First-principles data

With r2SCAN meta-GGA, we obtain for an In atom (bonded to 6 O; 3.55 Å from the defect) at interstitial H (charge +1; as a hydroxyl; nearest metals Zn at 2.3 Å, Zn at 2.4 Å, In at 2.5 Å, Ga at 2.7 Å and Ga at 3.4 Å) in amorphous InGaZnO4 of low density (5.53 g/cm³) (remark: not checked against measurements; a learned potential made the glass; without the cell's charged background, about 0.2 eV higher per unit of positive charge; with the core hole its sign may differ) a ΔEB(In 1s, initial state) with respect to the pristine-film In average of -0.37 eV and a defect-induced initial-state shift in the In 1s binding energy of the same atom of -0.06 eV.